Computed values

We ran r²SCAN with semicore states on a Ga atom (bonded to 4 O at 1.81 to 1.86 Å) in amorphous InGaZnO4 (cooled at 270 K/ps) (defect-free, quenched sample 6) (remark: such values missed their lab check; a learned potential made the glass) and found that its ⁷¹Ga C_Q is 16.6 MHz.